anhydrous lithium hydroxide in P4/nmm, point defect V_H×, 24-atom supercell
functional: PBEsol+D3(BJ)
M_tot per cell: 1 μ_B
maximum atom-resolved spin moment: 0.806 μ_B

Sr2MgIr4Sb3 in P-4m2, Pb substituting for Sb (5-fold site), 1 in 12
functional: hybrid DFT (HSE06)
ΔE_sub: 1.21 eV

Mg2PdBi in P4/mmm, neutral Pd-on-Mg antisite, 32-atom cell, from the pure elements
functional: MS1
remark: doubtful: it includes the strain energy of another functional's geometry
formation energy: 0.40 eV

SnSi6 in C2/m, point defect H_i×, supercell of 42 atoms, under silicon-rich conditions
functional: r2SCAN+SOC
remark: doubtful: it includes the strain energy of another functional's geometry
formation energy: 1.59 eV

3R-ScCuO2, point defect Fe_Cu, 1 out of 7
functional: LDA+U
M_tot per cell: 3 μ_B
maximum atom-resolved spin moment: 3.178 μ_B

CoAlGe in P4/nmm, (100) surface, 5.8 Å thick film
functional: DFT (r2SCAN)
workfunction: 4.78 eV

AgAuTe in C2/m, (001) surface, 5.6 Å thick film
functional: DFT (r2SCAN)
theoretical smallest valence-to-conduction band gap at the same k-point: 1.075 eV

TiPtNiZn in I-4m2, (100) surface, 5.7 Å thick film
functional: DFT (PBEsol)
workfunction: 4.44 eV

CsMg2Cd2As3 in Pmmm, Zn substituting for Cd, 1 in 8
functional: r2SCAN+D4
ΔE_sub: -0.11 eV

Cd2MgZn5Te8 in Cm
functional: mTASK
hole effective mass (harmonic mean over directions): 0.291 m_0

Pd3Au12In in P4/mmm, neutral Pd vacancy (site 2 of 2), 32-atom cell
functional: DFT (LDA)
electronic density of states near the Fermi level (within about 0.4 eV): 0.309 states/eV per atom

wadsleyite (dimagnesium silicate), point defect Bi_Si, 1 out of 4
functional: DFT (PBEsol)
theoretical widest gap in the density of states around EF: 3.004 eV
theoretical HOMO-LUMO energy gap ΔEHL: 0.000 eV
experiment: undoped Mg2SiO4 (forsterite, Pnma): band gap 8.7 eV (300 K, normal-incidence specular reflectance)

Ni8Al in I4/mmm, neutral Ni vacancy (next to 2 Al and 10 Ni), 27-atom cell, Ni-rich
functional: SevenNet-0 (machine-learned potential)
formation energy: 1.22 eV

CaLaZnIn in F-43m, (110) surface, 5.3 Å film
functional: DFT (r2SCAN)
average nearest-neighbor distance: 3.094 Å
film thickness measured between the outermost atomic centers: 3.410 Å
shortest interatomic contact: 3.011 Å

RaB2SnO6 in R-3, neutral Sn vacancy, 40-atom cell
functional: DFT (r2SCAN)
mean outward relaxation of the nearest neighbours around the defect: 0.289 Å
maximum atomic displacement in the host lattice: 0.474 Å

TiCoNi4Al4 in Cm, (010) surface, 6.1 Å thick film
functional: hybrid DFT (HSE06)
electronic density of states near the Fermi level (within about 0.2 eV): 0.420 states/eV per atom